DFT results

formula, symmetry, case, theory, remark, specific surface energy [J/m2]
V2IrC, R3m, "(11-20) surface, 8.5 Å film", r2SCAN+D3(BJ)-ATM+SOC, doubtful: it includes the strain energy of another functional's geometry, 3.5
Mg4IrRhGe2, P-6m2, "(11-20) surface, 6.4 Å film", DFT-r2SCAN, -, 1.3